binary-encounter-Bethe (BEB) theory on Hartree-Fock orbitals with an ωB97M-V threshold predicts that gaseous GeHMe2 (name: hydridodimethylgermanium) (remark: this method missed its lab check) has a peak electron-impact TICS of 10.1 Å².
binary-encounter-Bethe (BEB) theory on G0W0 levels//ωB97X-D3(BJ) predicts that gaseous CoCl(CO)2 (name: dicarbonylchlorocobalt) (remark: not checked against measurements) has a peak electron-impact TICS of 12.8 Å² and an electron energy at the peak of the ionisation cross section of 94 eV.
binary-encounter-Bethe (BEB) theory on G0W0 levels//ωB97X-D3(BJ) predicts that gaseous Fe(OAc)2 (name: bis(acetato)iron) (remark: not checked against measurements) has a peak electron-impact TICS of 18.8 Å² and an electron energy at the peak of the ionisation cross section of 93 eV.
binary-encounter-Bethe (BEB) theory on G0W0 levels//ωB97X-D3(BJ) gives gaseous SeI2 (name: selenium diiodide) (remark: this method missed its lab check) a peak electron-impact TICS of 15.8 Å².
binary-encounter-Bethe (BEB) theory on G0W0 levels//ωB97X-D3(BJ) gives gaseous Hf(OMe)4(PH3) (name: tetramethoxo(phosphine)hafnium) (remark: not checked against measurements) a peak electron-impact TICS of 29.7 Å² and an electron energy at the peak of the ionisation cross section of 77 eV.
binary-encounter-Bethe (BEB) theory on G0W0 levels//ωB97X-D3(BJ) gives gaseous AlMe(SiH3) (name: methyl(silyl)aluminium) (remark: this method missed its lab check) a peak electron-impact TICS of 12.2 Å².
binary-encounter-Bethe (BEB) theory on Hartree-Fock orbitals with an ωB97M-V threshold predicts that gaseous SnCl3Br (name: bromotrichlorotin) (remark: this method missed its lab check) has a peak electron-impact TICS of 15.7 Å².
binary-encounter-Bethe (BEB) theory on Hartree-Fock orbitals with an ωB97M-V threshold predicts that gaseous SnMe2I2 (name: diiododimethyltin) (remark: this method missed its lab check) has a peak electron-impact TICS of 19.9 Å².
binary-encounter-Bethe (BEB) theory on Hartree-Fock orbitals with an ωB97M-V threshold predicts that gaseous ZnEt(SH) (name: ethyl(sulfanyl)zinc) (remark: this method missed its lab check) has a peak electron-impact TICS of 12.4 Å².
binary-encounter-Bethe (BEB) theory on G0W0 levels//ωB97X-D3(BJ) gives gaseous WCl5(SMe2) (name: pentachloro(dimethyl sulfide)tungsten) (remark: not checked against measurements) a peak electron-impact TICS of 33.0 Å² and an electron energy at the peak of the ionisation cross section of 68 eV.
binary-encounter-Bethe (BEB) theory on G0W0 levels//ωB97X-D3(BJ) gives gaseous Ru(NH2) (name: amidoruthenium) (remark: not checked against measurements) a peak electron-impact TICS of 11.6 Å² and an electron energy at the peak of the ionisation cross section of 66 eV.
binary-encounter-Bethe (BEB) theory on G0W0 levels//ωB97X-D3(BJ) gives gaseous RhCp2 (name: bis(cyclopentadienyl)rhodium) (remark: not checked against measurements) a peak electron-impact TICS of 32.9 Å² and an electron energy at the peak of the ionisation cross section of 70 eV.